AlYSc$_{2}$O$_{6}$ (P-6m2, No. 187), at 16 GPa by GGA-PBE => mean electron effective mass 0.59 electron masses
HfLaNO$_{2}$ (I2$_{1}$2$_{1}$2$_{1}$, No. 24) by GGA-PBEsol => mean electron effective mass 0.63 electron masses
CaSrO$_{2}$ (R-3m, No. 166) by r²SCAN => mean electron effective mass 0.54 electron masses
CdY$_{4}$As$_{4}$S (R3m, No. 160), +1% uniaxial strain along [0001] by GGA-PBE => mean electron effective mass 0.35 electron masses
Cd$_{2}$MgS$_{3}$ (P6$_{3}$mc, No. 186), +2% biaxial strain in the (10-10) plane by DFT-LDA => mean electron effective mass 0.15 electron masses
BaCaTi2O6 (P4/mmm) by r²SCAN => mean electron effective mass 0.62 electron masses
demicheleite-(Cl) (BiSCl) (Pnma), -4.5% uniaxial strain along [010], other dimensions held by r²SCAN+rVV10 => mean electron effective mass 0.72 electron masses
InSc$_{6}$N$_{7}$ (Immm, No. 71), -3% uniaxial strain along [010] by GGA-PBE (remark: doubtful: the gap is so narrow that the bands may be inverted) => mean electron effective mass 0.27 electron masses
Hf$_{2}$N$_{2}$O (I4/mmm, No. 139) by PBE+U (remark: doubtful) => mean electron effective mass 0.30 electron masses
TiO$_{2}$(B) (C2/m, No. 12) by optB88-vdW => mean electron effective mass 1.95 electron masses [experiment: TiO2 (anatase, I41/amd): electron mass 1 m_e (single crystal)]
ScGaN$_{2}$ (Cm, No. 8) by r²SCAN => mean electron effective mass 0.36 electron masses
Al$_{2}$Se$_{3}$ (R3, No. 146), +2.25% biaxial strain in the (0001) plane by r²SCAN => mean electron effective mass 0.20 electron masses
SnY$_{2}$SiO$_{7}$ (Cm, No. 8) by r²SCAN+rVV10 => mean electron effective mass 0.51 electron masses
m-ZrO$_{2}$, +1.5% uniaxial strain along [010], other dimensions held by r²SCAN => mean electron effective mass 1.39 electron masses
Sn$_{3}$SiO$_{8}$ (C2/m, No. 12) by r²SCAN => mean electron effective mass 0.25 electron masses
PbZnTe2 (P3m1) by GLLB-SC => mean electron effective mass 0.33 electron masses